{"formula": "YZr4Ru5", "sg": "P4/mmm", "xc": "DFT (r2SCAN)", "incompressibility [GPa]": 171}
{"formula": "InTe2Se", "sg": "P2_1/m", "xc": "hybrid DFT (HSE06)", "calculated electronic band gap [eV]": 0.0}
{"formula": "La2AgGa3Al4", "sg": "P-4m2", "xc": "DFT (r2SCAN)", "NN Ga–Al separation [Å]": 2.52, "NN Ag–Al separation [Å]": 2.60, "NN La–Ga separation [Å]": 3.32}
{"formula": "C8H16MnN6O8", "sg": "P2_1/c", "xc": "r2SCAN+rVV10", "energy above the ground-state hull [meV per atom]": 167, "atomization energy per atom [eV/atom]": 4.54, "ρ_calc [g/cm³]": 1.66}
{"formula": "NaLi2PuBr8", "sg": "P-1", "xc": "r2SCAN+rVV10", "NN Li–Br separation [Å]": 2.45, "NN Pu–Br separation [Å]": 2.66, "NN Na–Br separation [Å]": 2.84}
{"formula": "Ca2Pd5Cu5", "sg": "Pmmm", "xc": "DFT (r2SCAN)", "CIE 1976 lightness": 78, "CIE 1976 a* coordinate": 4, "CIE b*": 3, "CIELAB chroma C*": 5}
{"formula": "YAu6Al", "sg": "C2/m", "xc": "DFT (r2SCAN)", "Fermi-level density of states [per eV per atom]": 0.29}
{"formula": "YAgMo2O8", "sg": "P-1", "xc": "DFT (r2SCAN)", "single-crystal elastic constant C24 [GPa]": 8.2, "single-crystal elastic constant C25 [GPa]": 1.3, "single-crystal elastic constant C26 [GPa]": 18.0, "single-crystal elastic constant C34 [GPa]": -8.8, "single-crystal elastic constant C35 [GPa]": -3.4, "single-crystal elastic constant C36 [GPa]": 6.8}
{"formula": "Au4AtCl3", "sg": "Cmm2", "xc": "r2SCAN+rVV10", "calculated minimum vertical gap between the valence and conduction bands [eV]": 1.42, "bandgap calculated with spin–orbit coupling (SOC) [eV]": 1.08, "calculated smallest direct gap including spin–orbit coupling (SOC) [eV]": 1.08}
{"formula": "Mg2RhZn", "sg": "Cmcm", "xc": "DFT (r2SCAN)", "⟨q_Bader⟩(Mg) [e]": 1.52, "⟨q_Bader⟩(Rh) [e]": -2.67, "⟨q_Bader⟩(Zn) [e]": -0.38}
{"formula": "rock salt PbPo", "xc": "hybrid DFT (HSE06)", "calculated minimum vertical gap between the valence and conduction bands [eV]": 0.65, "bandgap calculated with spin–orbit coupling (SOC) [eV]": 0.00}
{"formula": "AgPd2Se3", "sg": "P-3m1", "xc": "DFT (r2SCAN)", "mean atomic volume [Å³/atom]": 21}